Simulation summary

Q: What does DFT-HSE06 give for the (001) surface of Zr5Te4 (space group I4/m) (3.8 Å film)?
A: The ionisation energy is 3.7 eV.